First-principles data

When yttrium aluminum selenide (YAlSe3) (Cmc21, No. 36) is calculated with rev-vdW-DF2, the D_calc is 4.26 g/cm³ and the decomposition energy ΔE_d (compound minus competing phases) is 39 meV per atom. When indium bismuth selenide (In2BiSe) (I41/amd, No. 141) is calculated with HSE06 with spin-orbit coupling, the HSE06 band gap reduction due to spin-orbit coupling is 0.00 eV. When the Pd-Al compound Pd5Al (Pnma, No. 62) is calculated with DFT-r2SCAN, the formation energy is -0.46 eV per atom. We ran DFT-r2SCAN on the (111) surface of Cu3Au-type Rh3Hf and found that its energy of adsorption of H2O (r²SCAN meta-GGA) is -0.89 eV, its energy of adsorption of NH3 (r²SCAN meta-GGA) is -1.17 eV and its r2SCAN adsorption energy difference (H2O minus NH3) is 0.28 eV.